Simulation summary

Formula; System; Theory; Remark; Result
wz-Zn₀.₆₇Mg₀.₃₃O alloyed with Se at an anion fraction of 8.33%; stress-free, one quasi-random Zn32Mg16O44Se4 cell, uniform polarization reversal through the layered hexagonal structure; r²SCAN; not checked against measurements; "ferroelectric switching barrier 114.4 meV per formula unit; energy difference between the reversed and initial states at fixed dopant positions 7.3 meV per formula unit; Ps along c (ΔP/2) 78.4 μC/cm²"
carbon on the silicon site near the interface of SiO₂ with the polar faces of 4H-SiC (model 3); 0.8 Å into the 4H-SiC from interface 1, the Si face, (0001), of 4H-SiC against SiO2, at a site bonded to 3 C + 1 O; HSE06; "one site in one model; this method missed its lab check"; isotropic C-13 hyperfine parameter of the atom with the largest spin population, charge +1 89.7 MHz
amorphous GaZnO_x (Ga/Zn = 2/1); "Zn atom (bonded to 4 O; 3.98 Å from the defect) at an O vacancy (charge 0; the missing O was bonded to 3 Ga; nearest metals Ga at 1.3 Å, Ga at 1.8 Å, Ga at 2.9 Å, Zn at 3.4 Å and Ga at 3.5 Å)"; r²SCAN; "not checked against measurements; a learned potential made the glass; includes a lasting rearrangement of the glass; with the core hole its sign may differ"; "initial-state Zn 1s core-level binding energy shift relative to the Zn average in the defect-free film 0.13 eV; initial-state zinc 1s core-electron binding energy minus that of the same atom without the defect 0.29 eV"
the gas-phase protolysis AlH(CH3)2 + CH3SH → Al(CH3S)(CH3)2 + H2; -; ωB97X-D3(BJ); -; "change in entropy from reactants to products at 298 K and 1 bar -42.3 J/(mol K); zero-point vibrational energy contribution to the heat of reaction -7.2 kJ/mol"
aqueous cleavage of the Si-O bond of Si((CH2)3NH2)(OH)2-OSiH3 (a cluster model of a low-k film or a silane's monolayer) by water (helped by H3PO4); 3 further explicit waters, etchant at 1 mol/L, associative path; ωB97M-V/SMD//B3LYP-D4; this method missed its lab check; "ΔE_elec of the reactant complex vs. separated reactants -99.2 kJ/mol; ΔE_elec of TS1 (Si–O formation, H transfer) vs. separated reactants -41.0 kJ/mol; Eel(adduct intermediate) − Eel(separated reactants) -41.1 kJ/mol; E_elec(TS2, Si–O breaking and H transfer) − E_elec(separated reactants) -34.5 kJ/mol; ΔE_elec of the product complex vs. separated reactants -91.6 kJ/mol"
Re substituted at the W position in non-crystalline W₃₉Si₂₃N₃₈; mean over sites; RPBE on r2SCAN geometries; "not checked against measurements; a learned potential made the glass; sites were chosen for an easy hop of the host's atom"; "dopant–vacancy pair binding energy, adjacent W vacancy, positive if attractive 0.09 eV; Em into a neighbouring V_W 1.15 eV; vacancy-hop activation energy relative to W self-diffusion (migration barrier difference minus binding energy) -0.23 eV"
adsorbate-free Mo(110); "C atom (in CO; bonded to O, and to 3 Mo of the surface) of the adsorbed product of the step CCTBA → CO* + C11H10Co2O5* (CCTBA dissociates at its Co-C bond), coverage 0.89 per nm²"; r2SCAN on r2SCAN+rVV10 geometries; the product may have lower forms; "Bader charge on C in the ground state 0.11 e; final-state Bader charge of C, including the core-hole charge -0.49 e; ΔN_Bader of the adsorbate (core-hole state minus ground state, overestimates charge transfer) 1.12"
ZrO₂(100) thin-film capacitor (tetragonal P42/nmc phase, Pt(110) electrodes, short-circuited); 8 cation planes thick, clamped to the polar phase's lattice, pseudocubic indices, fourfold axis in the plane along the polar phase's long axis, fcc Pt strained to fit the film, abrupt single-domain model; RPBE on r2SCAN+rVV10 geometries; "not checked against measurements; the electrode is strained by up to 5.3%; an electrode reconstructed; an electrode reconstructed in the reference capacitor"; "energy difference ΔE with respect to the equivalent polar-film capacitor 22 meV per formula unit; combined interface and field term in the energy relative to the polar-film capacitor -0.19 J/m2"